- amorphous In-Ga-Zn-O (In:Ga:Zn = 1:1:4), Zn atom (bonded to 4 O at 1.87 to 2.04 Å), undefected host, quenched structure no. 3: DFT (r2SCAN) (remark: such values missed their lab check; a learned potential made the glass; the sign means little, as η is near 1) quadrupole coupling C_Q of ⁶⁷Zn -19.8 MHz, field-gradient asymmetry η 0.99